Simulation summary

4H-SiC(0001), with one H on each top Si atom, after adsorbing 1.0 HCl per nm², removal of one surface atom as SiCl(g), in-plane supercell area: 0.98 nm2 by r2SCAN+rVV10 (remark: not checked against measurements; a rebuilt layer, which a real surface needn't reach; an upper bound; on the hexagonally stacked one of this polytype's two terraces) -> removal energy (at the easiest site found, with any ligands taken from the surface) 9.53 eV
V_O near the a-HfO₂/a-InGa₃Zn₂O₈ interface, at a depth of 1.7 Å in amorphous InGa₃Zn₂O₈ from interface 2, with 2 Ga, 1 In and 1 Zn nearest neighbors, EF = E_VBM of a-InGa₃Zn₂O₈, relative to molecular O₂ by DFT-HSE06 (remark: one site in one model; a nearby site is lower; a lower state of another sort isn't counted; not converged with the cell's size; a lower structure may be missing; not checked against measurements) -> formation energy (charge +2) -2.15 eV
beta-Si₃N₄ [P6₃/m, hexagonal], Sb atom occupying a Si lattice site (Sb_Si), q = -1, Sb relaxed into a vacancy–Sb_i-like complex, phonon–electron scattering omitted, n_def = 1 × 10^20 cm^-3, directional avg. by HSE06 (partly with r2SCAN force constants) + T-matrix and Boltzmann transport (remark: the same calculation in r2SCAN missed its lab check on dopants that give free carriers; the defect's scattering is probably a little low; this method makes the pure crystal's conductivity far too high) -> added thermal resistivity at 300 K 11 m K/kW
the reaction IrO(EtCp)* → IrO* + (EtCp)* on Ir(211) by r2SCAN+rVV10//rev-vdW-DF2 (remark: the same calculation in rev-vdW-DF2 missed its lab check; no saddle, as the path falls straight to the products) -> energy of the proposed path's top above the adsorbed reactant 0.11 eV